First-principles data

r²SCAN+U run on monoclinic Cr2O7Tm2 (Cm) finished: density = 6.13 g/cm³, energy above competing phases = 92 meV/atom
r²SCAN+U run on monoclinic CrFe6Li9O32P8 (Pm) finished: density = 3.51 g/cm³, energy above competing phases = 5 meV/atom
r2SCAN meta-GGA run on tetragonal MgO4SiV (P4_122) finished: density = 4.12 g/cm³, energy above competing phases = 31 meV/atom, cohesive energy = 6.02 eV/atom
r²SCAN+rVV10 run on monoclinic SbSc2Te3 (P2_1/m) finished: density = 5.52 g/cm³, energy above competing phases = 39 meV/atom, cohesive energy = 4.28 eV/atom, states at Fermi level = 0.20 per eV per atom
r²SCAN+U run on triclinic CoCuO2 (P-1) finished: density = 5.15 g/cm³, energy above competing phases = 207 meV/atom
r2SCAN meta-GGA run on orthorhombic Ca2Cu5N3 (Amm2) finished: density = 4.78 g/cm³, energy above competing phases = 164 meV/atom, cohesive energy = 4.03 eV/atom, states at Fermi level = 0.15 per eV per atom
r2SCAN meta-GGA run on trigonal Ag2NbO3 (P-3) finished: density = 6.85 g/cm³, energy above competing phases = 21 meV/atom, cohesive energy = 5.17 eV/atom, states at Fermi level = 0.06 per eV per atom
r²SCAN+rVV10 run on monoclinic AgBi2Te4 (Cm) finished: density = 7.79 g/cm³, energy above competing phases = 15 meV/atom, cohesive energy = 2.80 eV/atom, states at Fermi level = 0.21 per eV per atom
r2SCAN meta-GGA run on trigonal MoN5W2 (P3) finished: density = 8.42 g/cm³, cohesive energy = 6.13 eV/atom, states at Fermi level = 0.02 per eV per atom
r2SCAN meta-GGA run on trigonal Al6N3O (P3m1) finished: density = 3.09 g/cm³, energy above competing phases = 98 meV/atom, cohesive energy = 5.31 eV/atom, states at Fermi level = 0.13 per eV per atom
r2SCAN meta-GGA run on Ca2Y2O5 (P-1) finished: density = 4.06 g/cm³, energy above competing phases = 106 meV/atom, cohesive energy = 6.43 eV/atom
r2SCAN meta-GGA run on Cu2Hf2O5 (P1) finished: density = 8.30 g/cm³, energy above competing phases = 125 meV/atom, cohesive energy = 6.44 eV/atom
r²SCAN+rVV10 run on monoclinic Nb2Se5 (P2_1/m) finished: density = 6.21 g/cm³, energy above competing phases = 29 meV/atom, cohesive energy = 4.73 eV/atom, states at Fermi level = 0.26 per eV per atom
r2SCAN meta-GGA run on rock-salt NNb finished: density = 8.27 g/cm³, energy above competing phases = 231 meV/atom, cohesive energy = 6.72 eV/atom, states at Fermi level = 0.43 per eV per atom [expt.: density = 8.43 g/cm³ (B1 (NaCl)), cohesive energy = 7.49 eV per atom (NaCl type)]
r²SCAN+rVV10 run on tetragonal B2C2Ca (I4/mcm) finished: density = 2.72 g/cm³, energy above competing phases = -80 meV/atom, cohesive energy = 6.49 eV/atom
r2SCAN meta-GGA run on olivine-type GeMg2S4 finished: density = 2.87 g/cm³, energy above competing phases = -38 meV/atom, cohesive energy = 3.90 eV/atom
r²SCAN+rVV10 run on monoclinic FeIn2SSe3 (Pc) finished: density = 5.29 g/cm³, energy above competing phases = 82 meV/atom, cohesive energy = 3.61 eV/atom, states at Fermi level = 0.10 per eV per atom
r²SCAN+rVV10 run on monoclinic CuGa2RhS5 (Cm) finished: density = 4.58 g/cm³, energy above competing phases = 14 meV/atom, cohesive energy = 4.20 eV/atom
r2SCAN meta-GGA run on tetragonal FeSnW2 (I4/mmm) finished: density = 12.59 g/cm³, energy above competing phases = 74 meV/atom, cohesive energy = 5.89 eV/atom, states at Fermi level = 0.46 per eV per atom
r2SCAN meta-GGA run on tetragonal Au7Fe2Nb (P4/nmm) finished: density = 16.05 g/cm³, energy above competing phases = 33 meV/atom, cohesive energy = 3.99 eV/atom, states at Fermi level = 0.44 per eV per atom
r²SCAN+rVV10 run on Lu2SnO4 (P2/c) finished: density = 8.63 g/cm³, energy above competing phases = 102 meV/atom, cohesive energy = 6.56 eV/atom
r²SCAN+rVV10 run on ZrTiWS7 (P-1) finished: density = 4.51 g/cm³, energy above competing phases = 87 meV/atom, cohesive energy = 5.30 eV/atom, states at Fermi level = 0.13 per eV per atom
r²SCAN+rVV10 run on monoclinic MgMo2Se7 (P2_1) finished: density = 5.67 g/cm³, energy above competing phases = 48 meV/atom, cohesive energy = 3.98 eV/atom
r2SCAN meta-GGA run on tetragonal MoNi4P (P4/nmm) finished: density = 8.52 g/cm³, energy above competing phases = 147 meV/atom, cohesive energy = 4.77 eV/atom, states at Fermi level = 1.12 per eV per atom
r²SCAN+rVV10 run on tetragonal Bi2ClInO2S2 (I4mm) finished: density = 7.17 g/cm³, energy above competing phases = 67 meV/atom, cohesive energy = 3.73 eV/atom
r²SCAN+U run on monoclinic FeGa4NaO8 (Pm) finished: density = 5.41 g/cm³, energy above competing phases = 16 meV/atom
r2SCAN meta-GGA run on BaGdO (P21/c) finished: density = 4.86 g/cm³, cohesive energy = 4.99 eV/atom, states at Fermi level = 0.23 per eV per atom
r²SCAN+rVV10 run on monoclinic FS4Ti3 (C2/m) finished: density = 3.40 g/cm³, energy above competing phases = 46 meV/atom, cohesive energy = 5.45 eV/atom, states at Fermi level = 0.39 per eV per atom
r2SCAN meta-GGA run on TiTaS6 (P-1) finished: density = 4.48 g/cm³, energy above competing phases = 28 meV/atom, cohesive energy = 4.81 eV/atom
r2SCAN meta-GGA run on Mg3TiO5 (P-1) finished: density = 3.61 g/cm³, energy above competing phases = 29 meV/atom, cohesive energy = 5.76 eV/atom
r²SCAN+rVV10 run on orthorhombic CsNaPdTe2 (Cmc2_1) finished: density = 5.07 g/cm³, energy above competing phases = 97 meV/atom, cohesive energy = 3.10 eV/atom
r²SCAN+U+rVV10 run on triclinic CuF2FeHO2 (P1) finished: density = 4.78 g/cm³, energy above competing phases = 25 meV/atom